HSE06 run on Gd2Cu2In (space group P4/mbm) finished: energy of formation = -0.4 eV per atom
r2SCAN run on PdAuIn (space group Imma) (remark: doubtful) finished: density of states within about 0.2 eV of the Fermi level = 0.237 states/eV per atom
r2SCAN run on rhombohedral CaAg4P2 (space group No. 166) finished: reflectance at 589 nm = 47.44 %, refractive index at 589 nm = 4.142, extinction coefficient at 589 nm = 2.254, refractive index at 193 nm = 1.367, extinction coefficient at 193 nm = 1.729
r2SCAN run on cubic ordered Mg0.25Hg0.75S (space group No. 215) finished: volume = 25 Å³ per atom
PBEsol run on In4PN2Sb (space group I-4) finished: energy of formation = 0.1 eV per atom
LDA run on orthorhombic V4O9 (space group No. 62), +1.5% uniaxial strain along [010], other dimensions held finished: density of states within about 0.4 eV of the Fermi level = 0.304 states/eV per atom, spin polarisation near the Fermi level = 37.60 %, largest spin moment on one atom = 0.962 μB
HSE06 run on tetragonal YLuBi2 (space group No. 123) finished: energy of formation = -1.1 eV per atom
r2SCAN run on Ru3Ge4 (space group C2/m) finished: density = 8.624 g/cm³, mean distance to the nearest neighbour = 2.478 Å, lattice constant a = 11.86 Å, lattice constant b = 3.944 Å, lattice constant c = 5.045 Å, β of the conventional cell = 104.3 °
r2SCAN run on monoclinic BaCdGeS4 (space group No. 11) finished: calculated smallest direct gap = 2.416 eV [lab value: BaCdGeS4 (orthorhombic, Fdd2): band gap 2.58 eV]
PBEsol run on MnZnF4 (space group P21212) finished: calculated band gap = 1.0 eV
PBEsol run on orthorhombic HfScRu (space group No. 47), +0.75% uniaxial strain along [010] finished: density of states within about 0.4 eV of the Fermi level = 0.801 states/eV per atom, energy relative to the unstrained cell = 0.453 meV/atom, uniaxial stress, positive in tension = 1.119 GPa
PBEsol run on tetragonal W2Fe6SiGe3 (space group No. 107) finished: density of states within about 0.4 eV of the Fermi level = 0.672 states/eV per atom